RhCoAl2 (Fm-3m), (110) surface, 16.4 Å film by HSE -> workfunction 4.85 eV
Ag2TeS (Cmc21), (110) surface, 12.2 Å film by r²SCAN -> electron affinity (EA) 4.24 eV
tetragonal Ru₂WTi₃ (P4/mmm), (110) surface plane, 6.5 Å film by r²SCAN -> density of states within about 0.2 eV of the Fermi energy 1.157 states/eV per atom
tetragonal GaAl₅AuLa (P4mm) by r2SCAN-L (remark: doubtful: it includes the strain energy of another functional's geometry) -> excess enthalpy over a mechanical mixture of P4/mmm LaAuGa₆ and P4/mmm LaAuAl₆ -44.71 meV per atom
orthorhombic Hf₂N₂Se (Immm), substitutional P on the Se site (P_Se), 1 in 5 by HISS (remark: doubtful) -> calculated largest energy gap near the Fermi level 1.673 eV
SnBiSbTe4, sheet by HISS -> ionization potential 5.36 eV
tetragonal AgNiCa₂C (P4/mmm), substitutional Li on the Ni site (Li_Ni), 25% Li by r²SCAN -> lattice constant a 5.131 Å, c-axis length 3.717 Å, mean dopant-site bond length (CN = 2) 2.048 Å, per-atom volume change ΔV/V0 2.532 %
hexagonal NiZrGe (P6₃mc) by GGA-PBEsol -> softest optical mode frequency at q = 0 (negative if unstable) 138.3 cm⁻¹
Fe3Pt (I4/mmm), (100) surface, 5.5 Å film by HSE -> calculated VBM–CBM gap 0.00 eV
HfTa2NbN4 (P3m1) by DFT-LDA (remark: doubtful: it includes the strain energy of another functional's geometry) -> formation enthalpy -1.88 eV per atom
tetragonal InRh₂U₂ (P4/mbm), (100) surface plane, 7.5 Å film by GGA-PBEsol -> magnetic moment per atom 0.83 μ_B/atom
monoclinic HfS₃ (P2₁/m), substitutional Zn on the Hf site (Zn_Hf), 1 in 12 by r2SCAN+D3(BJ)-ATM -> energy of substitution 5.88 eV
CaBiBS4 (C2/m), sheet, 2 layers by DFT-LDA -> calculated Eg (direct) 1.989 eV
cuprite Cu₂O by r2SCANh -> calculated largest energy gap near the Fermi level 1.691 eV, calculated HOMO-LUMO energy gap ΔEHL 1.691 eV; vs measured: band gap = 2.0 eV (0 K)
trigonal NiRu (P3m1) by HISS -> calculated VBM–CBM gap 0.00 eV
Zr3Ti2Ir3 (P63/mcm) by WC (remark: doubtful: it includes the strain energy of another functional's geometry) -> formation enthalpy -0.79 eV per atom